Crystal; Symmetry; System; Theory; Remark; Interatomic distance of the most elongated Zn-O neighbor pair at 31.5% applied shear strain [Å]; Interatomic distance of the most elongated Zn-O neighbor pair at 32.6% applied shear strain [Å]; Interatomic distance of the most elongated Zn-O neighbor pair at 35% applied shear strain [Å]
ZnO; P6_3mc, hexagonal; wurtzite phase, under pure shear stress on the (10-10) plane in the [0001] direction; r2SCAN; past the first instability in r2SCAN; 2.060; 2.072; 2.123